Crystal & Symmetry & Functional & Remark & Computed band gap [eV] \\
\hline
Cs$_{2}$TiSnW$_{2}$O$_{8}$(AsO$_{4}$)$_{2}$ & P3 & DD-r²SCANH with spin-orbit coupling & - & 6.13 \\
Dy$_{2}$MgTiO$_{6}$ & P2$_{1}$/c & hybrid DFT (HSE06) & 4f levels left out & 5.00 \\